BaPtP2 [P2/m] by HSE06 => mean density of states in a window of roughly ±0.4 eV centred on EF 0.069 states/eV per atom
beryllium zinc telluride BeZnTe₂ [P3m1] by HSE12s => electron band mass 0.36 m0
TiCoGe, (10-10) film, about 10 Å thick (on the ordered crystal's own axes), with Pd for the outermost Co by r²SCAN => workfunction 4.8 eV
CsHgBrICl [P2₁/m] by r²SCAN (remark: doubtful: the cell and its end members may not have kept one structure) => energy of mixing ΔE_mix (reference states: CsHgBrI₂ and CsHgBrCl₂, both in space group P21/m) 1.459 meV/atom
calcium mercury oxide CaHgO₂ [P6₃/mmc], Sc_Ca defect, 1 in 8 by optB88-vdW => calculated largest spacing between adjacent energy levels near the Fermi level 2.154 eV, calculated energy gap between occupied and unoccupied states 0.000 eV
ordered Ta₀.₂₅Nb₀.₇₅Mo [P2/m] by PET-OMat-S (machine-learned potential) => bulk modulus K 213 GPa
manganese aluminum silicide MnAl₆Si₂ [P-62m], (10-10) facet, 5.9 Å film by PBEsol+SOC => magnetic moment 0.1 μ_B/atom
niobium titanium molybdenum sulfide NbTi₂Mo₂S₁₀ [Cm] by r2SCAN+D3(BJ) => lattice parameter a 27.45 angstrom, lattice parameter b 3.249 angstrom, unit cell dimension c 6.297 angstrom
Nb₃Mn₈Ir intermetallic [P3m1], neutral V_Mn defect (site 2 of 4), 36-atom cell, from the pure elements by r²SCAN (remark: doubtful) => E_form -1.6 eV
Rh4InSn6 [I-42m], (001) surface, 9.7 Å film by MACE-MPA-0 (machine-learned potential) => specific surface energy 0.8 J/m^2
ordered In₀.₅Al₀.₅As₀.₅Sb₀.₅ [Cm], neutral V_Sb defect (site 1 of 4), 32-atom cell by r²SCAN => mean outward displacement of first-shell atoms from the defect site -0.303 angstrom, maximum displacement of a host atom from its unrelaxed position 1.298 angstrom
ordered Sn₀.₆Ge₀.₄Se₂ [P-1] by rVV10 => mean density of states in a window of roughly ±0.4 eV centred on EF 0.374 states/eV per atom
strontium iridium gallium oxide SrIrGaO₆ [P312], (11-20) facet, 7.7 Å film by LDA => workfunction 6.0 eV
gallium aluminum nitride GaAl₂N₃ [Cc] by SevenNet-0 (machine-learned potential) => atomic volume 11 Å³ per atom
hexagonal ZrO [P-62m], Pt_Zr defect (3-fold site), 5.56% Pt by HSE06 => mean density of states in a window of roughly ±0.4 eV centred on EF 0.076 states/eV per atom
Nb₅Al₃ intermetallic, (101)-oriented film, about 11 Å thick, with Hf for the outermost Nb by GGA-PBEsol => mean distance to the closest neighbouring atom 2.657 angstrom, thickness between the outermost atoms 10.19 angstrom, first-neighbor distance from a substitutional site to the film's host atoms 2.765 angstrom
SnGeSi4N8 [Pm], Ga substituting for Si (site 3 of 4), 1 in 8 by GGA-PBEsol => energy of substitution 3.7 eV
silver manganese selenide AgMnSe₂ [R3m], (11-20) facet, 5.5 Å film by PBEsol+DMFT (remark: not the ground state) => largest lasting magnetic moment of any d shell in the paramagnetic regime 4.117 μB, largest instantaneous d-electron local moment 4.208 μB
MnAu8Cu2, (110) film, about 8 Å thick (on the ordered crystal's own axes), with Hg for the outermost Au by HSE06 => workfunction 4.5 eV
Ni₂Al₉ intermetallic [P2₁/c] by HSE06 => mean density of states in a window of roughly ±0.4 eV centred on EF 0.276 states/eV per atom
magnesium telluride MgTe [F-43m], Si_Te defect, 1 in 16 by GGA-PBEsol => energy of substitution 4.4 eV
3R β-CuCNS [R3m], Se_Cu defect, 1 in 16 by r²SCAN => mean distance between the dopant and the closest atom 1.754 angstrom, relative change in volume per atom 1.161 %
HfTi3C2N2 [R3m], (11-20) surface, 4.6 Å film by MACE-MPA-0 (machine-learned potential) => specific surface energy 3.1 J/m^2
TiSe [Pnma], (110) surface, 7.5 Å film by GGA-PBEsol => mean density of states in a window of roughly ±0.2 eV centred on EF 0.862 states/eV per atom